Simulation summary

| Crystal | Symmetry | Case | expt. | Method | CBM effective mass [mₑ] |
|---|---|---|---|---|---|
| rhombohedral NbKO3 | R3m | - | - | DFT (PBEsol) | 0.65 |
| hexagonal Li3Sb | P63/mmc | - | - | PBE+D3(BJ) | 0.27 |
| Na2BrCl | P4/mmm | - | - | DFT-LDA | 0.33 |
| rock-salt SrO | Fm-3m | +1% biaxial strain in the (111) plane, other dimensions held | unstrained SrO (Fm-3m): electron mass 0.77 m_e (polaron, Hall mobility) | DFT (PBEsol) | 0.50 |